crystal & space group & system & theory & remark & result \\
\hline
SnTeS$_{4}$ & Pmn2$_{1}$, orthorhombic & In substitutional on Te, 1/4 substitution & r2SCAN+D3(BJ)-ATM & doubtful: the moment doesn't fit the electron count, so bands are partly filled on this k-mesh & net spin moment of the cell 0.504 μB; largest spin moment on one atom 0.059 μB \\
Ni$_{2}$GeO$_{4}$ & Fd$\bar{3}$m, cubic & Sn substitutional on Ni, 25% Sn-doped & MGGAC & doubtful: the moment doesn't fit the electron count, so bands are partly filled on this k-mesh & net spin moment of the cell 4.911 μB; largest spin moment on one atom 1.567 μB \\
ZrGe$_{2}$N$_{4}$ & Cc, monoclinic & vanadium substitutional on Zr, 1/4 substitution & DFT (LDA) & - & net spin moment of the cell 0.979 μB; largest spin moment on one atom 0.960 μB \\
Cd$_{6}$HgSeTe$_{6}$ & R3m, rhombohedral & Sb substitutional on Te (site 4 of 6), 1/18 substitution & DFT (r2SCAN) & doubtful: the moment doesn't fit the electron count, so bands are partly filled on this k-mesh & net spin moment of the cell 0.556 μB; largest spin moment on one atom 0.093 μB \\
CrAs$_{2}$ & Pnn2, orthorhombic & neutral H interstitial, supercell size: 36 atoms & SCAN+rVV10 & doubtful: the moment doesn't fit the electron count, so bands are partly filled on this k-mesh & net spin moment of the cell 0.554 μB; largest spin moment on one atom 2.636 μB \\
BaAlBO$_{3}$F$_{2}$ & P6$_{3}$/m, hexagonal & neutral Al on the Ba site, supercell size: 48 atoms & DFT (PBEsol) & - & net spin moment of the cell 1 μB; largest spin moment on one atom 0.170 μB \\
CoNi$_{5}$ & Amm2, orthorhombic & Al substitutional on Ni (site 5 of 5), 1/30 substitution & DFT (r2SCAN) & doubtful & net spin moment of the cell 31.13 μB \\
ScTaO4 & P2/m & neutral Ta-on-Sc antisite, 24-atom cell & r2SCAN+D3(BJ) & - & net spin moment of the cell 2 μB; largest spin moment on one atom 0.368 μB \\
HfVBr$_{6}$ & P$\bar{3}$1m, trigonal & S substitutional on Br, 1/18 substitution & r2SCAN+D3(BJ) & - & net spin moment of the cell 8.001 μB; largest spin moment on one atom 2.551 μB \\
Ag2WSe4 & - & Ta substituting for W in a sheet, 1 in 4 & r2SCAN+rVV10 & doubtful & net spin moment of the cell 0.500 μB; largest spin moment on one atom 0.048 μB \\
In5Ga3P4As4 & Cm & neutral Ga vacancy (site 3 of 3), 32-atom cell & DFT (PBEsol) & doubtful & net spin moment of the cell 0.179 μB; largest spin moment on one atom 0.036 μB \\
NaSr$_{4}$B$_{3}$N$_{6}$ & Im$\bar{3}$m, cubic & neutral Sr vacancy defect, supercell size: 28 atoms & optB88-vdW & doubtful: the moment doesn't fit the electron count, so bands are partly filled on this k-mesh & net spin moment of the cell 1.773 μB; largest spin moment on one atom 0.119 μB \\
Na2PbMnBr6 & R3 & neutral Br vacancy (site 1 of 2), 30-atom cell & r2SCAN+rVV10 & - & net spin moment of the cell 14 μB; largest spin moment on one atom 4.608 μB \\
Ba$_{3}$MgTaNbO$_{9}$ & P3m1, trigonal & neutral Ba vacancy defect (site 2 of 3), supercell size: 30 atoms & r2SCAN+D3(BJ) & doubtful: the cell isn't fully relaxed & net spin moment of the cell 2 μB; largest spin moment on one atom 0.357 μB \\
CaSnO$_{3}$ & R$\bar{3}$, rhombohedral & Cd substitutional on Sn, 1/6 substitution & r2SCAN+rVV10 & - & net spin moment of the cell 2 μB; largest spin moment on one atom 0.286 μB \\
Y$_{3}$Sc$_{4}$N$_{7}$ & R$\bar{3}$m, rhombohedral & neutral Sc vacancy defect (site 2 of 2), supercell size: 42 atoms & DFT (PBEsol) & doubtful: it relaxed to a cell whose proportions differ from the given one's by over 8% & net spin moment of the cell 0.882 μB; largest spin moment on one atom 0.122 μB \\
In5Al2As7 & I-4m2 & Ti substituting for In (site 3 of 3), 1 in 10 & r2SCAN+D3(BJ) & - & net spin moment of the cell 1 μB; largest spin moment on one atom 0.874 μB \\
rock-salt CaO & Fm-3m & Pt substituting for Ca, 1 in 16 & WC & - & net spin moment of the cell 2 μB; largest spin moment on one atom 1.142 μB \\
wolframite-type MgMoO4 & P2/c & Hf substituting for Mo, 1 in 4 & DFT (PBEsol) & - & net spin moment of the cell 2 μB; largest spin moment on one atom 0.396 μB \\
rutile SnO2 & P42/mnm & Mg substituting for Sn, 1 in 8 & LAK & - & net spin moment of the cell 2 μB; largest spin moment on one atom 0.251 μB \\
ordered Ga$_{0.75}$Al$_{0.25}$Te$_{0.25}$Se$_{0.75}$ & P3m1, trigonal & neutral Al vacancy defect (next to 1 Ga and 3 Te), supercell size: 64 atoms & DFT (LDA) & doubtful: the moment doesn't fit the electron count, so bands are partly filled on this k-mesh & net spin moment of the cell 0.644 μB; largest spin moment on one atom 0.097 μB \\
CaMgVO4F & C2/c & Y substituting for Ca, 1 in 4 & TASK & - & net spin moment of the cell 0.999 μB; largest spin moment on one atom 0.987 μB \\
ordered Sc$_{0.375}$In$_{0.25}$Al$_{0.375}$N & P3m1, trigonal & neutral In vacancy defect (site 2 of 2), supercell size: 48 atoms & AM05 & - & net spin moment of the cell 2.975 μB; largest spin moment on one atom 0.594 μB \\
BeZn4S3Te2 & R3m & Ag substituting for Zn (site 3 of 4), 25% Ag & r2SCANh & doubtful: a missing or small moment may come from starting with too little spin, or none & net spin moment of the cell 0.000 μB; largest spin moment on one atom 0.000 μB \\
orthorhombic perovskite ScAlO$_{3}$ & - & Mo substitutional on Al, 1/8 substitution & r2SCAN+rVV10 & - & net spin moment of the cell 3 μB; largest spin moment on one atom 1.721 μB \\
ordered AlP$_{0.5}$As$_{0.25}$Sb$_{0.25}$ & I$\bar{4}$, tetragonal & Se substitutional on P (site 1 of 2), 1/8 substitution & mBJ & doubtful & net spin moment of the cell 0.000 μB; largest spin moment on one atom 0.000 μB \\
TeO$_{3}$ & R$\bar{3}$c, rhombohedral & Ta substitutional on Te, 25% Ta-doped & DFT (LDA) & - & net spin moment of the cell 0.965 μB; largest spin moment on one atom 0.086 μB \\
Ruddlesden-Popper Sr$_{2}$TiO$_{4}$ & - & Ru substitutional on Ti, 1/5 substitution & r2SCAN+rVV10 & - & net spin moment of the cell 2 μB; largest spin moment on one atom 1.461 μB \\
α-KB$_{3}$H$_{8}$ & - & Zn substitutional on B (4-fold site), 8.33% Zn-doped & DFT (LDA) & - & net spin moment of the cell 1 μB; largest spin moment on one atom 0.379 μB \\
ordered HfSnS$_{2.5}$Se$_{1.5}$ & P3m1, trigonal & Al substitutional on Sn (next to 3 S and 3 Se), 1/6 substitution & HSE06+D3(BJ) & doubtful & net spin moment of the cell 0.000 μB; largest spin moment on one atom 0.020 μB \\
La$_{3}$MnGaSe$_{7}$ & P6$_{3}$, hexagonal & Cl substitutional on Se (site 2 of 3), 1/28 substitution & DFT (r2SCAN) & not the ground state & net spin moment of the cell 19 μB; largest spin moment on one atom 4.436 μB \\
BiAlF6 & R-3 & Hf substituting for Bi, 1 in 4 & r2SCAN+rVV10 & - & net spin moment of the cell 1 μB; largest spin moment on one atom 0.076 μB \\